Task: estimate the r2SCAN meta-GGA result for Sc3GeSe2 [Immm, No. 71].
Answer: volume 21 Å³/atom

Q: What does HSE06 hybrid DFT give for TiCuZnSn [Pmmm, No. 47]?
A: The density of states within about 0.2 eV of the Fermi level is 0.314 states/eV per atom, the mean Fermi velocity is 6.219 10⁵ m/s, the shear modulus (Hill average) is 64.06 GPa, the Young's modulus (Hill average) is 161.1 GPa, the Poisson's ratio (Hill average) is 0.257 and the longitudinal speed of sound in a polycrystal is 5.076 km/s.

Q: What does HSE03+SOC give for FrYO2 [P6_3/mmc, No. 194]?
A: The calculated band gap is 3.7 eV.

Q: What does WC give for TaTiW6 [P4/mmm] (remark: doubtful)?
A: The density of states within about 0.2 eV of the Fermi level is 0.562 states/eV per atom.

Task: estimate the DFT (PBEsol) result for Cd2MgSTe2 [Cm, No. 8].
Answer: shear modulus (Hill average) 14.35 GPa, Young's modulus (Hill average) 38.89 GPa, Poisson's ratio (Hill average) 0.355, longitudinal speed of sound in a polycrystal 3.605 km/s and transverse speed of sound in a polycrystal 1.710 km/s

Q: What does DFT (PBEsol) give for ScAuIn5 [P4/mmm, No. 123] (remark: without LO-TO splitting)?
A: The highest zone-center phonon frequency is 166 cm-1.

Task: estimate the DFT-LDA result for TaTi2W3 [P4/mmm, No. 123].
Answer: volume 16 Å³/atom

Task: estimate the DFT (PBEsol) result for Ag2SiTe3 [Imm2] (remark: metallic, and in good metals electrons carry most of the heat; the lattice part leaves out scattering by electrons, so may be too high).
Answer: lowest optical phonon at the zone centre (negative if imaginary) 25.82 cm⁻¹, mean lattice thermal conductivity at 300 K 1.439 W/(m K) and mean lattice thermal conductivity at 300 K with a single isotope of each element 1.452 W/(m K)

Task: estimate the DFT (PBEsol) result for V2Ga [I4/mmm, No. 139] (remark: doubtful).
Answer: Drude plasma energy (along c) 2.042 eV and resistivity times mean free path, ρλ (along c) 37.63 10⁻¹⁶ Ω m²

Task: estimate the DFT (PBEsol) result for FeAlGe [P4/nmm].
Answer: elastic constant C33 291.3 GPa, elastic constant C44 61.28 GPa, Poisson's ratio (Hill average) 0.269, longitudinal speed of sound in a polycrystal 6.333 km/s, transverse speed of sound in a polycrystal 3.562 km/s and elastic Debye temperature 489.9 K

Task: estimate the r2SCAN meta-GGA result for ScZrRuCo [P4mm, No. 99] ((100) plane strained biaxially by +2.4%).
Answer: lowest optical phonon at the zone centre (negative if imaginary) 114.5 cm⁻¹

Q: What does GAM give for YV2Ga2 [I4/mmm, No. 139] (P = 20 GPa)?
A: The calculated band gap is 0.0 eV.

Task: estimate the BEEF-vdW result for Cu3BiSe4 [I-42m, No. 121].
Answer: formation energy -0.2 eV/atom

Task: estimate the DFT (PBEsol) result for LiO [C2/m].
Answer: lattice constant a 5.641 Å, lattice constant b 3.493 Å, lattice constant c 3.889 Å, density 2.158 g/cm³, mean distance to the nearest neighbour 1.732 Å and β of the conventional cell 112.9 °
Measurements on LiO (P63/mmc) find a density of 2.26 g/cm³.

Task: estimate the WC result for Cu2In [Cmcm, No. 63] ((001) plane strained biaxially by +0.5%).
Answer: density of states within about 0.2 eV of the Fermi level 0.282 states/eV per atom

Q: What does PET-MAD-S 1.6 (machine-learned potential) give for ZrTaB4 [Immm, No. 71]?
A: The shear modulus (Hill average) is 206.2 GPa, the Young's modulus (Hill average) is 468.1 GPa, the Poisson's ratio (Hill average) is 0.135, the longitudinal speed of sound in a polycrystal is 7.348 km/s, the transverse speed of sound in a polycrystal is 4.774 km/s and the elastic Debye temperature is 732.2 K.